Calculated properties

A defect pair of an interstitial O atom and an interstitial O atom (O_i–O_i) in diamond cubic Si (charge 0, Cs symmetry, local vibrational mode: the 3rd highest of 4) was studied in r2SCAN, where its isotope shift of the harmonic wavenumber (¹⁸O in place of ¹⁶O at both of the defect's O) equals -10.8 cm-1.
Within r2SCAN, a defect pair of a substitutional C impurity at the O site and a substitutional Ga impurity at the Al site (C_O–Ga_Al) in sapphire (Al2O3) (charge +2, C1 symmetry, local vibrational mode: the only one) (remark: its lab check passed, but had no case like this) is found to have an isotope shift of the harmonic wavenumber (¹³C in place of ¹²C at the defect's C) of -25.5 cm-1 and an isotope shift of the harmonic wavenumber (¹⁸O in place of ¹⁶O at an O 1.52 Å from the defect's C) of -5.2 cm-1.
An interstitial B atom (B_i) in α-quartz SiO2 (space group P3221, trigonal) (charge +1, C1 symmetry, local vibrational mode: the highest of 3) was studied in r2SCAN (remark: its lab check passed, but had no case like this; the structure may be metastable in r2SCAN), where its isotope shift of the harmonic wavenumber (¹⁰B in place of ¹¹B at the defect's B) equals 50.7 cm-1 and its isotope shift of the harmonic wavenumber (¹⁸O in place of ¹⁶O at an O 1.30 Å from the defect's B) equals -20.4 cm-1.
Within r2SCAN, an interstitial C atom (C_i) in diamond-cubic Ge (space group Fd-3m, cubic) (at the measured lattice, charge 0, Cs symmetry, local vibrational mode: the 2nd highest of 3) (remark: the ground state's spin is unsure) is found to have an isotope shift of the harmonic wavenumber (¹³C in place of ¹²C at the defect's C) of -26.5 cm-1.
Interstitial H in zinc-blende CdTe (space group F-43m) (charge +1, C3v symmetry, local vibrational mode: the 2nd highest of 2, a bend or wag of H across its bond to Te, 2-fold degenerate) was studied in r2SCAN, where its isotope shift of the harmonic wavenumber (D in place of the defect's H) equals -87.9 cm-1 and its harmonic H/D wavenumber ratio (D in place of the defect's H) equals 1.386.
Ti on Al's site next to interstitial H in wurtzite AlN (space group P63mc) (charge 0, Cs symmetry, local vibrational mode: the highest of 3, mainly a stretch of Ti-H) was studied in r2SCAN, where its isotope shift of the harmonic wavenumber (D in place of the defect's H) equals -521.3 cm-1 and its harmonic H/D wavenumber ratio (D in place of the defect's H) equals 1.398.
A defect pair of an interstitial F atom and an interstitial H atom (F_i–H_i) in wurtzite GaN (space group P63mc, hexagonal) (charge 0, Cs symmetry, local vibrational mode: the 4th highest of 8) was studied in r2SCAN (remark: may lie within the host's longitudinal optical band), where its isotope shift of the harmonic wavenumber (¹⁵N in place of ¹⁴N at an N 1.01 Å from the defect's H) equals -14.4 cm-1.
Within r2SCAN, a defect pair of a substitutional C impurity at the Si site and an interstitial H atom (C_Si–H_i) in β-Si3N4 (charge +1, C1 symmetry, local vibrational mode: the 2nd highest of 5, mainly a stretch of N-C) is found to have an isotope shift of the harmonic wavenumber (D in place of the defect's H) of -4.3 cm-1, a harmonic H/D wavenumber ratio (D in place of the defect's H) of 1.003, an isotope shift of the harmonic wavenumber (¹³C in place of ¹²C at the defect's C) of -28.5 cm-1 and an isotope shift of the harmonic wavenumber (¹⁵N in place of ¹⁴N at an N 1.37 Å from the defect's C) of -9.1 cm-1.
A defect pair of a substitutional C impurity at the O site and a substitutional C impurity at the O site (C_O–C_O) in cubic In2O3 (charge +4, C1 symmetry, local vibrational mode: the highest of 6 found about its light atoms, shared by the defect's C and C) was studied in r2SCAN (remark: its lab check passed, but had no case like this; further local modes may be missing), where its isotope shift of the harmonic wavenumber (¹³C in place of ¹²C at both of the defect's C) equals -53.5 cm-1.
Within r2SCAN, Y on Hf's site next to interstitial H in HfSiO4 (space group I41/amd) (charge 0, C1 symmetry, local vibrational mode: the 3rd highest of 4, in a phonon gap) (remark: its lab check passed, but had no case like this) is found to have an isotope shift of the harmonic wavenumber (¹⁸O in place of ¹⁶O at an O 0.99 Å from the defect's H) of -17.5 cm-1.
A defect pair of a substitutional B impurity at the Ga site and an interstitial H atom (B_Ga–H_i) in ZB GaAs (charge 0, C3v symmetry, local vibrational mode: the 3rd highest of 4, 2-fold degenerate) was studied in r2SCAN (remark: less sure, as it changed much in a smaller cell), where its isotope shift of the harmonic wavenumber (D in place of the defect's H) equals -31.6 cm-1, its harmonic H/D wavenumber ratio (D in place of the defect's H) equals 1.065 and its isotope shift of the harmonic wavenumber (¹⁰B in place of ¹¹B at the defect's B) equals 21.0 cm-1.
Within r2SCAN, C on Si's site next to O on C's site in 4H-SiC (space group P63mc) (4H polytype, charge +2, Cs symmetry, local vibrational mode: the 2nd highest of 2) (remark: may lie within the host's longitudinal optical band) is found to have an isotope shift of the harmonic wavenumber (¹³C in place of ¹²C at the defect's C) of -19.6 cm-1.
Within r2SCAN, a defect pair of a substitutional Hf impurity at the Zr site and an interstitial H atom (Hf_Zr–H_i) in baddeleyite (ZrO2) (charge -1, C1 symmetry, local vibrational mode: the 2nd highest of 3) is found to have an isotope shift of the harmonic wavenumber (D in place of the defect's H) of -380.9 cm-1 and a harmonic H/D wavenumber ratio (D in place of the defect's H) of 1.392.
Within r2SCAN, a native O interstitial (O_i) in beta-Ga2O3 (space group C2/m, monoclinic) (charge 0, at a 3-fold site of O, C1 symmetry, local vibrational mode: the only one, mainly a stretch of O-O) (remark: its lab check passed, but had no case like this) is found to have an isotope shift of the harmonic wavenumber (¹⁸O in place of ¹⁶O at the defect's O) of -29.2 cm-1 and an isotope shift of the harmonic wavenumber (¹⁸O in place of ¹⁶O at an O 1.45 Å from the defect's O) of -27.0 cm-1.
A defect pair of a substitutional P impurity at the Si site and an interstitial H atom (P_Si–H_i) in zincblende Si0.5Ge0.5 (an ordered alloy, charge 0, C3v symmetry, local vibrational mode: the highest of 2, mainly a stretch of P-H) was studied in r2SCAN (remark: may depend on the cell's size and k-points; rough, as the stretch pulls hard on its neighbours), where its isotope shift of the harmonic wavenumber (D in place of the defect's H) equals -505.6 cm-1 and its harmonic H/D wavenumber ratio (D in place of the defect's H) equals 1.398.
Within r2SCAN, a defect pair of a substitutional Si impurity at the Hf site and a missing Hf atom (Si_Hf–v_Hf) in baddeleyite-type HfO2 (charge -4, C1 symmetry, local vibrational mode: the 3rd highest of 3, mainly a stretch of O-Si) (remark: its lab check passed, but had no case like this; may lie within the host's longitudinal optical band) is found to have an isotope shift of the harmonic wavenumber (³⁰Si in place of ²⁸Si at the defect's Si) of -6.0 cm-1 and an isotope shift of the harmonic wavenumber (¹⁸O in place of ¹⁶O at an O 1.66 Å from the defect's Si) of -28.2 cm-1.
An interstitial H atom (H_i) in cubic diamond (C) (charge +1, C1 but nearly C2 symmetry, local vibrational mode: the 2nd highest of 2) was studied in r2SCAN, where its isotope shift of the harmonic wavenumber (D in place of the defect's H) equals -352.0 cm-1 and its harmonic H/D wavenumber ratio (D in place of the defect's H) equals 1.230.
Within r2SCAN, a defect pair of a substitutional F impurity at the S site and an interstitial H atom (F_S–H_i) in 2H-MoS2 (2H polytype, at the measured lattice, charge 0, Cs symmetry, local vibrational mode: the 2nd highest of 3) is found to have an isotope shift of the harmonic wavenumber (D in place of the defect's H) of -219.8 cm-1 and a harmonic H/D wavenumber ratio (D in place of the defect's H) of 1.366.
Within r2SCAN, a defect pair of a substitutional Si impurity at the Hf site and a native O interstitial (Si_Hf–O_i) in ordered Hf0.5Zr0.5O2 (space group Pc, monoclinic) (polar orthorhombic phase, Hf and Zr in alternate (001) planes, charge 0, C1 symmetry, local vibrational mode: the only one, mainly a stretch of O-O) (remark: its lab check passed, but had no case like this; the structure may be metastable in r2SCAN) is found to have an isotope shift of the harmonic wavenumber (¹⁸O in place of ¹⁶O at the defect's O) of -29.9 cm-1 and an isotope shift of the harmonic wavenumber (¹⁸O in place of ¹⁶O at an O 1.43 Å from the defect's O) of -25.5 cm-1.